DFT results

crystal  case  theory  remark  isotropic ¹⁷⁷Hf hyperfine coupling a [MHz]  axial ¹⁷⁷Hf hyperfine coupling b (A∥ = a + 2b) [MHz]
monoclinic HfO2  missing Hf atom neighboring a substitutional S impurity at the O site, charge -1, spin 1/2, on the O site with 3 Hf at a mean 2.08 Å, about C1 symmetry, nucleus: Hf with 6 O at 1.96 to 2.24 Å and 1 S at 2.77 Å, 2.77 Å from the atom with the most spin  r2SCAN on HSE06 geometries  this charge is never the stable one; the isotropic part lacks core polarization  3.56  0.57